{"formula": "zincblende ZnSe", "sg": "F-43m", "case": "-1.5% uniaxial strain along [111]", "xc": "GAM", "energy relative to the unstrained cell [meV/atom]": 1.602, "uniaxial stress, positive in tension [GPa]": -1.277}
{"formula": "Sn7Se2Te5", "sg": "C2/m", "xc": "DFT (PBEsol)", "bulk modulus [GPa]": 48}
{"formula": "BeCN2", "sg": "I-42d", "xc": "GLLB-SC", "theoretical band gap [eV]": 6.8}
{"formula": "sodium tin oxide Na2Sn2O5", "sg": "C2/m", "xc": "DFT (r2SCAN)", "mean electron effective mass [m_e]": 0.33}
{"formula": "InGa2BAs4", "sg": "Pmm2", "xc": "MACE-MPA-0 (machine-learned potential)", "lowest optical phonon at the zone centre (negative if imaginary) [cm⁻¹]": 51.21}
{"formula": "zinc silver titanium sulfide ZnAg2TiS4", "sg": "I-4", "xc": "DFT (PBEsol)", "formation energy [eV/atom]": -0.7}
{"formula": "InGa4As2Sb3", "sg": "Imm2", "case": "+2% biaxial strain in the (001) plane, other dimensions held", "xc": "HISS", "theoretical band gap [eV]": 0.6}
{"formula": "In6As5N", "sg": "P31m", "xc": "r²SCAN+D4", "volume [Å³/atom]": 26}